DFT results

Task: estimate the PBEsol on HSE06 geometries result for Y_Al–Zn_Al in wurtzite aluminum nitride (charge 0, spin 1/2, about Cs symmetry, nucleus: Al with 4 N at 1.85 to 1.89 Å, 1.87 Å from the atom with the most spin, mean of 2 alike) (remark: the isotropic part lacks core polarization).
Answer: ²⁷Al Fermi contact coupling A_iso -15.0 MHz and b(²⁷Al) = (A∥ − A_iso)/2 0.41 MHz

Task: estimate the PBEsol on HSE06 geometries result for Ca_Al–Y_Al in alpha-aluminum oxide in No. 167 (charge 0, spin 1/2, about C1 symmetry, nucleus: Al with 6 O at 1.85 to 1.98 Å, 1.87 Å from the atom with the most spin) (remark: the isotropic part lacks core polarization).
Answer: ²⁷Al Fermi contact coupling A_iso -12.4 MHz and b(²⁷Al) = (A∥ − A_iso)/2 0.60 MHz